DFT results

a shorted capacitor of polar (Pca21) ZrO2 (111) between Al(111) electrodes, 6 cation planes thick, fcc Al strained to fit the film, abrupt single-domain model, polarization counted from cubic fluorite by PBEsol on r2SCAN+rVV10 geometries (remark: the same calculation in r2SCAN+rVV10 missed its lab check; includes any change in the interface's bonding) -> change in electron barrier height on polarisation reversal (pointing away from the electrode minus towards it) -0.11 eV
short-circuited SrRuO3/BaTiO3/SrRuO3 (001) capacitor with a tetragonal P4mm film and SrO-terminated electrodes, ferroelectric thickness 21 cation layers, TiO2 terminal planes, cubic perovskite SrRuO3 contacts strained to match the film, ideally abrupt interfaces, one domain by PBEsol with a finer k-mesh on r2SCAN+rVV10 geometries (remark: the same calculation in r2SCAN+rVV10 missed its lab check; a band edge may be pinned at the Fermi level; includes any change in the interface's bonding) -> change in electron barrier height on polarisation reversal (pointing away from the electrode minus towards it) 0.77 eV
(0001)-oriented wurtzite AlN between shorted (110)-oriented tungsten electrodes, film: 10 cation layers, single domain, electrodes: BCC W strained to film, interfaces: abrupt by r2SCAN+rVV10 (remark: this method missed its lab check; includes any change in the interface's bonding) -> change in electron barrier height on polarisation reversal (pointing away from the electrode minus towards it) -0.88 eV, change in electron barrier height on polarisation reversal (away from the electrode minus towards it, rescaled to a thick film) -0.86 eV, effective screening length λ -0.028 Å
(0001)-oriented wurtzite ZnO between shorted (111)-oriented palladium electrodes, 8-cation-plane slab, fcc Pd epitaxially strained to the slab, atomically abrupt contacts, no domain walls by PBEsol with a finer k-mesh on r2SCAN+rVV10 geometries (remark: the same calculation in r2SCAN+rVV10 missed its lab check; sensitive to spin; a band edge is near the Fermi level in r2SCAN+rVV10, so carriers may spill into the film; includes any change in the interface's bonding) -> change in electron barrier height on polarisation reversal (pointing away from the electrode minus towards it) -0.17 eV
a shorted capacitor of polar (Pca21) HfO2 (001) between B-ended ZrB2(0001) electrodes, 8 cation planes thick, AlB2-type ZrB2 strained to fit the film, abrupt single-domain model, polarization counted from cubic fluorite by RPBE on r2SCAN+rVV10 geometries (remark: the same calculation in r2SCAN+rVV10 missed its lab check; includes any change in the interface's bonding) -> change in electron barrier height on polarisation reversal (pointing away from the electrode minus towards it) -0.71 eV
tetragonal P4mm BaTiO3(001) ferroelectric capacitor with Ag(001) electrodes under short-circuit boundary conditions, 17 cation planes thick, ending in BaO, fcc Ag strained to fit the film, abrupt single-domain model by r2SCAN+rVV10 (remark: this method missed its lab check; sensitive to the k-mesh; includes any change in the interface's bonding) -> change in electron barrier height on polarisation reversal (pointing away from the electrode minus towards it) 0.76 eV, change in electron barrier height on polarisation reversal (away from the electrode minus towards it, rescaled to a thick film) 1.19 eV, effective screening length λ 0.154 Å
a shorted capacitor of polar (Pca21) Hf0.5Zr0.5O2 (111) between Ru(0001) electrodes, 6 cation planes thick, ordered alloy, hcp Ru strained to fit the film, abrupt single-domain model, polarization counted from cubic fluorite, with W in place of all the outermost cations and 1 O added for each outermost cation at its top interface, at the bottom electrode by LDA on r2SCAN+rVV10 geometries (remark: the same calculation in r2SCAN+rVV10 missed its lab check; includes any change in the interface's bonding) -> change in electron barrier height on polarisation reversal (pointing away from the electrode minus towards it) -0.19 eV
short-circuited RuAl/KNbO3/RuAl (001) heterostructure with Ru-terminated RuAl and with KNbO3 in the tetragonal P4mm phase, single-domain NbO2-terminated slab, 17 cation layers thick, CsCl-type RuAl constrained to the slab's in-plane lattice, abrupt contacts by spin-polarized r2SCAN+rVV10 on geometries relaxed without spin (remark: the same calculation in r2SCAN+rVV10 missed its lab check; the electrode is strained by up to 5.8%; sensitive to the k-mesh; carriers spilled into the film in r2SCAN+rVV10, so barriers and fields reflect a pinned band edge, not the interface; includes any change in the interface's bonding) -> change in electron barrier height on polarisation reversal (pointing away from the electrode minus towards it) 0.88 eV